First-principles data

We ran transition-state theory on ωB97M-V//r2SCAN+rVV10 on the reaction Si-H* + Hf(NEtMe)4 → Si-Hf(NEtMe)3* + HNEtMe (Hf(NEtMe)4 = tetrakis(ethylmethylamido)hafnium) on Si₀.₅Ge₀.₅(100)-(2×1):H (1 H per dimer atom) (1.22 nm² cell, gas at 10 Pa) (remark: r2SCAN+rVV10 missed its lab check on sticking probabilities; crowded by its periodic images; one random arrangement of the alloy; with estimated vibrations) and found that its log10[k(250 °C)/s⁻¹] for the adsorbed precursor state reacting is 4.0. We ran optB88-vdW//r2SCAN+rVV10 on the reaction Mo(CO)6 → Mo(CO)5* + CO* at a full inhibitor layer of CF3COOH (bound by CF3COOH → C2O2F3* + ½ H2; 5.6 per nm²), less one molecule per cell, on bare TiN(100) (1.78 nm² cell) (remark: not checked against measurements) and found that its final-state energy with products adsorbed, relative to reactants at infinite separation is 0.16 eV. We ran HSE06-D3(BJ)//r2SCAN+rVV10 on Mo(CO)6 adsorbed on GaN(0001) surface terminated by OH on three quarters of the top Ga and by H₂O on the remaining quarter (1.05 nm² cell) (remark: not checked against measurements; the polar slab has an unscreened field; the slab has a lower form) and found that its molecular adsorption energy, E(surface + molecule) − E(surface) − E(molecule) is -0.47 eV. We ran transition-state theory on rev-vdW-DF2//r2SCAN+rVV10 on HfCl4 adsorbed on a full inhibitor layer of butylphosphonic acid (bound by BuPO3H2 → PC4H10O3* + H*; 2.8 per nm²), less one molecule per cell, on OH-covered wurtzite CoO(0001) (5.7 bridging OH/nm²) as a model for the native oxide on Co (1.40 nm² cell, gas at 10 Pa) (remark: not checked against measurements; this method nearly closes the oxide's gap; with estimated vibrations) and found that its log₁₀ of the equilibrium fractional surface coverage of the undissociated molecule at 250 °C, reactions excluded is 0.0. When the reaction MoOF3* + H2 → MoHOF2* + HF on hydroxylated monoclinic ZrO₂(-111) slab with 4.5 bridging OH groups per square nanometre, bearing the O-H* + MoOF₄ → O-MoOF₃* + HF product (1.33 nm² cell, gas at 10 Pa) is calculated with transition-state theory on HSE06-D3(BJ)//r2SCAN+rVV10 (remark: not checked against measurements; the saddle may be that of another motion), the log10 of the reverse rate constant in s⁻¹ at 250 °C is 10.9 and the log10 γ (γ = reaction probability per collision) at 250 °C is -13.0. When the reaction MoCp2H2 → C10H11Mo* + H* (by C-H scission; MoCp2H2 = bis(cyclopentadienyl)dihydridomolybdenum) at a full inhibitor layer of butanethiol (bound by BuSH → C4H9S* + ½ H2; 6.1 per nm²), less one molecule per cell, on bare W(110) slab (1.48 nm² cell) is calculated with r2SCAN+rVV10 (remark: not checked against measurements; an unconfirmed saddle; the inhibitors move aside, over an unknown barrier; the reference layer relaxed to a lower form), the transition-state energy referenced to the reactants at infinite separation is 0.56 eV and the surface reaction barrier starting from the adsorbed state is 1.13 eV. We ran transition-state theory on HSE06-D3(BJ)//r2SCAN+rVV10 on the reaction Mo(PhEt)(PhEt·H)* + H2 → MoH(PhEt)(PhEt·H)* + H* (with that H on an atom that held the fragment) on a-TiO₂/O-Mo(PhEt)(PhEt·H)* with 4.1 OH nm⁻², formed via O-H* + Mo(PhEt)2 → O-Mo(PhEt)(PhEt·H)* (1.46 nm² cell, gas at 10 Pa) (remark: not checked against measurements; a by-product's leaving isn't counted; a lower path may exist; a product has no bond to the surface, and might desorb; one patch of a glass that a learned potential made; other bonds change too; the precursor's own reaction is doubtful; the product can fall back, so it assumes a further step that takes 1 s; with estimated vibrations) and found that its log10 of net reaction events per site per second at 150 °C, disregarding competing reactions is -11.0, its log10 of net reaction events per site per second at 250 °C, disregarding competing reactions is -9.4, its log10 of net reaction events per site per second at 350 °C, disregarding competing reactions is -9.6 and its log10 of net reaction events per site per second at 450 °C, disregarding competing reactions is -9.7. When the reaction Hf(NMe2)4 → C8H23HfN4* + H* (by C-H scission; Hf(NMe2)4 = tetrakis(dimethylamido)hafnium) at a full inhibitor layer of aniline (bound by aniline → C6H6N* + ½ H2; 3.7 per nm²), less one molecule per cell, on bare Cu(110) slab (1.08 nm² cell, gas at 10 Pa) is calculated with transition-state theory on r2SCAN+rVV10 (remark: not checked against measurements; with estimated vibrations), the activation energy of the reaction from the adsorbed state, from the local Arrhenius slope at 250 °C is 0.77 eV, the log10 of the pre-exponential factor for the reaction from the adsorbed state in s⁻¹ at 250 °C is 13.1, the log10[k(250 °C)/s⁻¹] for the adsorbed precursor state reacting is 5.7, the log10 of the reverse rate constant in s⁻¹ at 250 °C is 12.4 and the log10 γ (γ = reaction probability per collision) at 250 °C is -1.6. We ran r2SCAN+rVV10 on methoxo(methyl)bis(methylcyclopentadienyl)hafnium adsorbed on dried amorphous SiO₂ with 1.4 × 10¹⁴ free OH/cm² and strained, exposed surface Si (1.45 nm² cell) (remark: one patch of a glass that a learned potential made; the slab has a lower form) and found that its shortest adsorbate–surface O–Si distance (O of the adsorbate, Si of the surface) is 1.70 Å, its shortest adsorbate–surface Hf–O distance (Hf of the adsorbate, O of the surface) is 2.38 Å, its maximum Hf-O bond elongation upon adsorption is 18 % and its total Bader charge of the adsorbed molecule is 0.02 e. We ran transition-state theory on HSE06-D3(BJ)//r2SCAN+rVV10 on H2 adsorbed on amorphous WO3 with 4.1 OH per nm² (a model of tungsten's native oxide), carrying the product of O-H* + Mo(NMe2)4 → O-Mo(NMe2)3* + HNMe2 (1.46 nm² cell) (remark: not checked against measurements; one patch of a glass that a learned potential made; the precursor's own reaction is doubtful) and found that its Arrhenius activation energy of molecular desorption at 250 °C is 0.01 eV, its log10 of the rate constant for non-dissociative desorption in s⁻¹ at 150 °C is 12.4, its log10 of the rate constant for non-dissociative desorption in s⁻¹ at 250 °C is 12.4, its log10 of the rate constant for non-dissociative desorption in s⁻¹ at 350 °C is 12.5 and its log10 of the rate constant for non-dissociative desorption in s⁻¹ at 450 °C is 12.4. We ran ωB97M-V//r2SCAN+rVV10 on an inhibitor layer of (dimethylamino)trimethylsilane (bound by SiMe3(NMe2) + H* → SiC3H9* + C2H7N) on hydroxylated monoclinic HfO₂(-111) slab with a terminal OH density of 2.3 nm⁻² and a bridging OH density of 2.3 nm⁻² (1.31 nm² cell) (remark: r2SCAN+rVV10 missed its lab check on layers' densities and losses) and found that its incremental reaction energy per molecule from 0 to 0.8 molecules per nm² is -1.12 eV. We ran rev-vdW-DF2//r2SCAN+rVV10 on MoCl5 adsorbed on a full inhibitor layer of butanethiol (bound by BuSH → C4H9S* + H*; 3.6 per nm²) on clean (111) face of CoSi₂ exposing a Si-Co-Si triple layer (1.10 nm² cell) (remark: not checked against measurements; the adsorbed precursor is ionized, so this holds only at about one per cell) and found that its molecular adsorption energy, E(surface + molecule) − E(surface) − E(molecule) is -1.49 eV. We ran transition-state theory on rev-vdW-DF2//r2SCAN+rVV10 (no better than guessing on published processes) on the initial uptake of MoOCl4 with no inhibitor on TiN(111), with a full layer of F in the places of the next N versus amorphous SiO2 with 4.1 OH per nm² (precursor at 10 Pa) (remark: this method missed its lab check on sticking probabilities; first steps on ideal surfaces, not a film's selectivity; one patch of a glass that a learned potential made; the slab has a lower form; this approach missed its lab check on selectivity) and found that its log10 of the uptake rate on F-covered TiN over that on SiO2 (250 °C) is -2.7 and its log10 of the uptake rate on F-covered TiN over that on SiO2 (400 °C) is -2.4. When MoCl5 adsorbed on a full inhibitor layer of acetic acid (bound by AcOH + OH* → C2H3O2* + H2O; 4.1 per nm²) on OH-terminated a-MoO₃ (4.1 OH/nm²) as a model for molybdenum native oxide (1.46 nm² cell, gas at 10 Pa) is calculated with transition-state theory on r2SCAN+rVV10 (remark: not checked against measurements; a structure isn't fully relaxed; one patch of a glass that a learned potential made; the reference layer relaxed to a lower form; with estimated vibrations), the log₁₀ of the equilibrium fractional surface coverage of the undissociated molecule at 400 °C, reactions excluded is -6.4. When (benzene)(1,3-cyclohexadiene)ruthenium adsorbed on β-Si₃N₄(0001) surface with OH and NH densities of 6.0 and 6.0 nm⁻², respectively (1.50 nm² cell) is calculated with transition-state theory on HSE06-D3(BJ)//r2SCAN+rVV10 (remark: not checked against measurements; the slab has a lower form), the Arrhenius activation energy of molecular desorption at 250 °C is 0.67 eV, the log10 of the rate constant for non-dissociative desorption in s⁻¹ at 150 °C is 10.1, the log10 of the rate constant for non-dissociative desorption in s⁻¹ at 250 °C is 11.7 and the log10 of the rate constant for non-dissociative desorption in s⁻¹ at 350 °C is 12.7. We ran transition-state theory on optB88-vdW//r2SCAN+rVV10 on the reaction O-H* + Ru(dmbd)(CO)3 → O-Ru(CO)3(dmbd·H)* (Ru(dmbd)(CO)3 = tricarbonyl(2,3-dimethylbutadiene)ruthenium) on hydroxylated hexagonal La₂O₃(0001) (10.0 OH/nm²) (1.20 nm² cell, gas at 10 Pa) (remark: r2SCAN+rVV10 missed its lab check on sticking probabilities; a lower path may exist; other bonds change too; the product can fall back, so it assumes a further step that takes 1 s; the slab has a lower form; the surface has many forms, and lower ones may exist; with estimated vibrations) and found that its log10 of net reaction events per site per second at 150 °C, disregarding competing reactions is -19.9, its log10 of net reaction events per site per second at 250 °C, disregarding competing reactions is -19.3, its log10 of net reaction events per site per second at 350 °C, disregarding competing reactions is -18.9 and its log10 of net reaction events per site per second at 450 °C, disregarding competing reactions is -18.5. We ran optB88-vdW//r2SCAN+rVV10 on the reaction C2H3O2* + H2O → AcOH + OH* at a full inhibitor layer of acetic acid (bound by AcOH + OH* → C2H3O2* + H2O; 3.8 per nm²) on disordered RuO2 layer on Ru(0001), with 3.8 OH per nm² (a model of ruthenium's native oxide) (1.57 nm² cell) (remark: r2SCAN+rVV10 missed its lab check on layers' densities and losses; its electronic state is in doubt; one patch of a glass that a learned potential made; other bonds change too) and found that its surface reaction barrier starting from the adsorbed state is 1.44 eV, its transition-state energy referenced to the reactants at infinite separation is 0.28 eV and its energy of the separated products relative to the separated reactants is 1.00 eV. We ran transition-state theory on r2SCAN+rVV10 on HfCl4 adsorbed on a full inhibitor layer of aniline (bound by aniline → C6H6N* + ½ H2; 3.9 per nm²), less one molecule per cell, on uncovered cubic TaN(100) in a distorted form (1.54 nm² cell, gas at 10 Pa) (remark: not checked against measurements; its electronic state is in doubt; the ideal slab's distortion is peculiar to this cell; with estimated vibrations) and found that its log₁₀ of the equilibrium fractional surface coverage of the undissociated molecule at 250 °C, reactions excluded is 0.0. We ran r2SCAN+rVV10 on the reaction Si(NCO)4 → Si(NCO)3* + NCO* at a full inhibitor layer of aniline (bound by aniline → C6H6N* + ½ H2; 2.6 per nm²), less one molecule per cell, on bare Mo(110) slab (1.54 nm² cell) (remark: not checked against measurements) and found that its transition-state energy referenced to the reactants at infinite separation is -3.05 eV, its ΔE‡ shift of the TS level by the inhibitor (inhibited − uninhibited, best site on each) is 1.15 eV and its final-state energy with products adsorbed, relative to reactants at infinite separation is -3.16 eV. When bis(acetylacetonato)dioxomolybdenum adsorbed on a full inhibitor layer of (dimethylamino)trimethylsilane (bound by SiMe3(NMe2) + H* → SiC3H9* + C2H7N; 2.7 per nm²) on amorphous Al₂O₃ with 7.2 OH/nm² (1.11 nm² cell, gas at 10 Pa) is calculated with transition-state theory on rev-vdW-DF2//r2SCAN+rVV10 (remark: not checked against measurements; one patch of a glass that a learned potential made; the slab has a lower form; with estimated vibrations), the log₁₀ of the equilibrium fractional surface coverage of the undissociated molecule at 250 °C, reactions excluded is -8.3. When tricarbonyl(trimethylenemethane)ruthenium adsorbed on a full inhibitor layer of (3-aminopropyl)triethoxysilane (bound by APTES → SiC9H22NO3* + ½ H2; 1.3 per nm²) on bare Ru(0001) slab (1.57 nm² cell, gas at 10 Pa) is calculated with transition-state theory on optB88-vdW//r2SCAN+rVV10 (remark: not checked against measurements; it binds more strongly between the inhibitors; with estimated vibrations), the log₁₀ of the equilibrium fractional surface coverage of the undissociated molecule at 250 °C, reactions excluded is -7.3. When the reaction Ru(EtCp)2 → C14H17Ru* + H* (by C-H scission; Ru(EtCp)2 = bis(ethylcyclopentadienyl)ruthenium) at a full inhibitor layer of aniline (bound by aniline → C6H6N* + H*; 2.7 per nm²), less one molecule per cell, on bare NiSi(010) surface, indexed in Pnma with b as the shortest axis (1.13 nm² cell, gas at 10 Pa) is calculated with transition-state theory on optB88-vdW//r2SCAN+rVV10 (remark: not checked against measurements; crowded by its periodic images; the slab has a lower form; with estimated vibrations), the log10[k(250 °C)/s⁻¹] for the adsorbed precursor state reacting is 0.8. We ran transition-state theory on r2SCAN+rVV10 on the reaction Hf(NEtMe)4 → C12H31HfN4* + H* (by C-H scission; Hf(NEtMe)4 = tetrakis(ethylmethylamido)hafnium) on clean NiAl(110) surface (0.92 nm² cell, gas at 10 Pa) (remark: this method missed its lab check on sticking probabilities; crowded by its periodic images; with estimated vibrations) and found that its activation energy of the reaction from the adsorbed state, from the local Arrhenius slope at 250 °C is 0.68 eV, its log10 of the pre-exponential factor for the reaction from the adsorbed state in s⁻¹ at 250 °C is 13.4, its log10[k(250 °C)/s⁻¹] for the adsorbed precursor state reacting is 6.9, its log10 of the reverse rate constant in s⁻¹ at 250 °C is 9.7 and its log10 γ (γ = reaction probability per collision) at 250 °C is 0.0. We ran transition-state theory on rev-vdW-DF2//r2SCAN+rVV10 on HfCl4 adsorbed on a full inhibitor layer of butanethiol (bound by BuSH → C4H9S* + ½ H2; 5.7 per nm²) on bare Ir(111) slab (1.59 nm² cell, gas at 10 Pa) (remark: not checked against measurements; with estimated vibrations) and found that its log₁₀ of the equilibrium fractional surface coverage of the undissociated molecule at 250 °C, reactions excluded is -11.3.